Computed values

compound, space group, case, method, remark, result
Hf2TaNb3C6, P-3m1, "neutral Nb vacancy (site 1 of 2), 36-atom cell, from the pure elements", PBEsol, -, formation energy 6.36 eV
monoclinic SnVS4 (0 0 1) surface, "P21/c, monoclinic", 12.4 Å thick film, HSE06, doubtful, work function 5.06 eV
monoclinic Fe3Tl2S4, "C2/m, monoclinic", "neutral Va(Tl) center, 36-site supercell, all Δμ = 0 relative to the elemental phases", SevenNet-l3i5 (machine-learned potential), -, formation energy 0.03 eV
tetragonal Ag3Pt2, "I4/mmm, tetragonal", -, EAM (force field), -, lowest optical phonon frequency at Γ (imaginary shown as negative) 55.62 cm^-1
Sr4HgPb2, R-3m, -, PET-MAD-S 1.6 (machine-learned potential), -, arithmetic mean of the Voigt and Reuss shear moduli 20.36 GPa; Hill-averaged Young's modulus 48.83 GPa; elastic modulus C11 54.14 GPa; elastic modulus C12 13.16 GPa; elastic modulus C13 14.03 GPa; elastic modulus C33 53.07 GPa
monoclinic GaNa4I5 (1 0 0) surface, "C2/m, monoclinic", 19.7 Å thick film, HISS, -, EA 1.94 eV
tetragonal AgPd6Hf, "P4/mmm, tetragonal", "Cu(Ag) center, site fraction 1/4", PET-MAD-S 1.6 (machine-learned potential), -, substitution energy E_sub -0.08 eV
tetragonal Ag5ScY4 (1 1 0) surface, "P4/mmm, tetragonal", 7.4 Å thick film, PBEsol, -, electronic density of states near the Fermi level (within about 0.2 eV) 0.991 states/eV per atom